## Ba₂Ag₄Ga₃Al (No. 115)
r²SCAN results
minimum Ag–Ga interatomic distance: 2.66 Å
minimum Ag–Al interatomic distance: 2.70 Å
minimum Ba–Ag interatomic distance: 3.54 Å